{"compound": "orthorhombic Sc-Hf-Ti compound ScHf₄Ti", "space_group": "Amm2, No. 38", "system": "+1.2% equibiaxial strain in (100)", "method": "DFT (r2SCAN)", "density of states within about 0.2 eV of the Fermi level [states/eV per atom]": 0.695, "energy relative to the unstrained cell [meV/atom]": 3.697, "mean in-plane stress, positive in tension [GPa]": 2.288}
{"compound": "hexagonal ScHBrI", "space_group": "P6₃mc, No. 186", "system": "in the YHBrI lattice", "method": "r2SCAN+D3(BJ)", "lowest optical phonon at the zone centre (negative if imaginary) [cm⁻¹]": 12.10}